Simulation summary

- near-interfacial V_O defect with one H atom added, a-HfO2 on a-Al2O3, 5.0 Å into the a-Al2O3 from interface 1: r2SCAN (remark: one site in one model; not checked against measurements) binding energy (positive if bound) relative to interstitial H 4.6 Å into the amorphous Al2O3 (Fermi level at the CBM of amorphous HfO2) -0.01 eV